RPBE + transition-state theory with a kT/h prefactor predicts that a near-interface Ge dangling bond with two Si and one Ge back-bonds at SiO2 on strain-relaxed Si0.5Ge0.5(001) (1.4 Å into the Si0.5Ge0.5 from interface 1, total charge 0, reaction: Ge-H + H2O → Ge-OH + H2) (remark: one path at one site in one model; not checked against measurements) has a log10(k_f/s⁻¹) with zero-point energy correction at 125 °C of -1.2, a log10(k_f/s⁻¹) with zero-point energy correction at 400 °C of 4.8, a decadic logarithm of the ZPVE-corrected rate constant of the reverse reaction in s⁻¹ at 125 °C of 2.0 and a decadic logarithm of the ZPVE-corrected rate constant of the reverse reaction in s⁻¹ at 400 °C of 6.7.